{"formula": "Sn2CaCl6", "sg": "P3, no. 143", "xc": "optB86b-vdW", "V/N [A^3/atom]": 26.4}
{"formula": "MgScSi", "sg": "P4/nmm, no. 129", "xc": "DFT-r2SCAN", "D_calc [g/cm³]": 2.81, "E_coh [eV atom⁻¹]": 3.92, "electronic DOS g(EF) [per eV per atom]": 0.65}